Calculated properties

Task: estimate the HSE06+D3 result for a two-dimensional structure of lithium hafnium chloride (Li2HfCl6) [R-3] (1L).
Answer: electron affinity 3.40 eV

Task: estimate the DFT (r2SCAN) result for a Ni_Pt^× center in CoPtNi3 [I4mm] (25-atom cell, chemical potentials of the pure elements).
Answer: formation enthalpy -0.05 eV